hybrid DFT (HSE06) run on ullmannite-type IrSbSe, carriers: electrons finished: smallest HSE06 direct gap between the first and second conduction bands near the band edge (up to 5 eV) = 0.00 eV
hybrid DFT (HSE06) run on orthorhombic MgSiN2 (Pna21), carriers: electrons finished: smallest HSE06 direct gap between the first and second conduction bands near the band edge (up to 5 eV) = 1.07 eV